Simulation summary

With HSE06 hybrid DFT, we obtain for a pair made of a H interstitial defect and Ca on the Y site in cubic yttrium(III) oxide (charge -1, spin 1/2, on the Y site with 6 O at a mean 2.28 Å, about C1 symmetry, nucleus: Ca with 6 O at 2.36 to 2.38 Å, part of the defect, 4.15 Å from the atom with the most spin) (remark: this charge is never the stable one; the isotropic part lacks core polarization) a ⁴³Ca hyperfine tensor eigenvalue of smallest absolute value of -1.94 MHz, a middle principal ⁴³Ca hyperfine interaction constant by absolute value of -1.96 MHz and a Ca-43 hyperfine principal value with the largest modulus of -3.47 MHz.
Calculations on Si on Hf's site near the interface of amorphous HfO2 on amorphous InGa3Zn2O8 (0.8 Å into the amorphous HfO2 from interface 2, at a site bonded to 6 O, Fermi level at the VBM of amorphous InGa3Zn2O8, against Si and hcp Hf) with HSE06 hybrid DFT (remark: one site in one model; a hybrid's energy for a metal is a doubtful reference; not checked against measurements) yield a formation energy for a defect charge of 0 of 3.04 eV.